Simulation summary

Calculations on the reaction O-H* + SiMe3(NMe2) → O-SiMe3* + HNMe2 (first ligand exchange) on hydroxylated monoclinic ZrO2(001), with 7.5 bridging OH per nm² (1.07 nm² cell) with RPBE//r²SCAN+rVV10 (remark: not checked against measurements) yield an adsorption energy prior to reaction, negative for binding of 0.27 eV, a reaction energy with both reactants and products at infinite separation of -0.33 eV, a reaction energy from separated reactants to adsorbed products, before desorption of -0.13 eV and an energy required to desorb the gaseous product of -0.20 eV.
Calculations on the reaction NH3(g) → NH2* + H* (dissociative adsorption) at neighbouring atoms of two dimers in one row (bare Si and bare Si) on otherwise hydrogen-terminated Si(001) 2x1 surface (2.36 nm² cell) with RPBE//r²SCAN+rVV10 (remark: not checked against measurements) yield an adsorption energy prior to reaction, negative for binding of -1.01 eV and a ΔE<sub>rxn</sub> from the separated reactants to the product of -2.08 eV.
With r²SCAN+rVV10, we obtain for the reaction AsH3(g) + H* → AsH2* + H2(g) (exchange with a surface group; the two bonds swap partners) at a surface Ge atom on H-covered Ge(111) (1.25 nm² cell) (remark: not checked against measurements) an adsorption energy prior to reaction, negative for binding of -0.14 eV, a reaction energy with both reactants and products at infinite separation of -0.54 eV, a reaction energy from separated reactants to adsorbed products, before desorption of -0.56 eV and an energy required to desorb the gaseous product of 0.02 eV.
With RPBE//r²SCAN+rVV10, we obtain for the reaction SiH2(g) + Cl* → SiH2Cl* (insertion in a surface bond) at a surface Ge atom next to Si on (2×1) phase of Cl-covered Si(001) (2.36 nm² cell) (remark: not checked against measurements; a structure isn't fully relaxed) an adsorption energy prior to reaction, negative for binding of -1.10 eV and a ΔE<sub>rxn</sub> from the separated reactants to the product of -2.59 eV.
Calculations on the etch step (*O)2SiF2 + H2(g) → (*O)SiHF2 + *OH (H2 breaking the Si-O back bond) on hydroxylated α-quartz SiO<sub>2</sub>(0001) (9.7 geminal silanols/nm²) (1.44 nm² cell) with rev-vdW-DF2//r²SCAN+rVV10 (remark: not checked against measurements) yield a pre-reaction adsorption energy (negative = favorable) of -0.08 eV, a reaction energy ΔE<sub>r</sub> (product relative to isolated reactants) of 0.99 eV and an E(product) − E(separated reactants) at the best site found of 0.84 eV.
Calculations on the reaction N-H* + MgCp2 → N-Mg(C5H5)* + CpH (first ligand exchange) on β-Si<sub>3</sub>N<sub>4</sub>(0001) with 6.0 surface NH<sub>2</sub> and 6.0 surface NH species per square nanometre (1.50 nm² cell) with RPBE//r²SCAN+rVV10 (remark: not checked against measurements) yield an adsorption energy prior to reaction, negative for binding of 0.64 eV, a reaction energy with both reactants and products at infinite separation of 0.42 eV, an energy of reaction from isolated reactants to isolated products, at the best site identified of 0.32 eV and a reaction energy from separated reactants to adsorbed products, before desorption of 1.45 eV.
Calculations on the reaction Si2H6(g) → SiH3* + SiH3* (dissociative adsorption) at the two atoms of one dimer (bare Si and bare Si) on otherwise H-covered Si0.25Ge0.75(001)-2×1, strained to the lattice of Si (−3.0%) (2.36 nm² cell) with HSE06-D3(BJ)//r²SCAN+rVV10 (remark: not checked against measurements; one random arrangement of the alloy) yield an adsorption energy prior to reaction, negative for binding of -0.68 eV and a ΔE<sub>rxn</sub> from the separated reactants to the product of -2.83 eV.
With HSE06-D3(BJ)//r²SCAN+rVV10, we obtain for the ligand transfer F* + BCl3 → Cl* + BFCl2, which hands Cl to a top Al atom (originally bonded to 3 O and 3 F) on F-terminated α-Al<sub>2</sub>O<sub>3</sub>(0001) (15.3 F/nm²) (1.37 nm² cell) (remark: not checked against measurements) a pre-reaction adsorption energy, negative for a bound state of -0.38 eV and a net reaction energy including product desorption, relative to the separated reactants, for the lowest-energy surface form found of 0.41 eV.
Calculations on the reaction N-AlMe(OiPr)* + H → N-Al(OiPr)(CH2)* + H2 (hydrogen abstraction by a radical; following N-H* + AlMe2(OiPr) → N-AlMe(OiPr)* + CH4; the grafted Al is bonded to one N and one NH2 of the surface) on AlN(10-10) with NH<sub>2</sub> on every surface Al and H on every surface N, one per atom (0.93 nm² cell) with rev-vdW-DF2//r²SCAN+rVV10 (remark: not checked against measurements) yield an adsorption energy prior to reaction, negative for binding of -0.34 eV, a reaction energy with both reactants and products at infinite separation of -0.34 eV, a reaction energy from separated reactants to adsorbed products, before desorption of -0.39 eV and an energy required to desorb the gaseous product of 0.05 eV.
With r²SCAN+rVV10, we obtain for the reaction PH3(g) → PH2* + H* (dissociative adsorption) at the two atoms of one dimer (bare Si and bare Si) on clean Si(001)-(2×1) surface with a nearby Sn atom in the nearest equivalent top site without a bond to the reaction site (2.36 nm² cell) (remark: not checked against measurements; the adsorbed state is at another site) an adsorption energy prior to reaction, negative for binding of -1.43 eV.
With ωB97M-V//r²SCAN+rVV10, we obtain for the reaction PH3(g) → PH2* + H* (dissociative adsorption; PH2 goes to the Ga atom and H to the As atom) at two bonded surface atoms (bare Ga and bare As) on bare GaAs(110) (1.35 nm² cell) (remark: not checked against measurements) an adsorption energy prior to reaction, negative for binding of -0.78 eV and a ΔE<sub>rxn</sub> from the separated reactants to the product of -0.55 eV.
Calculations on the reaction Ge2H6(g) → GeH3* + GeH3* (dissociative adsorption) at the two atoms of one dimer (bare Ge and bare Ge) on pseudomorphic Si<sub>0.75</sub>Ge<sub>0.25</sub>(001)-2×1 on the Si lattice (−1.0% strain), with co-adsorbed H on sites surrounding the reaction site (2.36 nm² cell) with HSE06-D3(BJ)//r²SCAN+rVV10 with a ωB97M-V cluster correction (remark: not checked against measurements; one random arrangement of the alloy) yield an adsorption energy prior to reaction, negative for binding of -0.63 eV.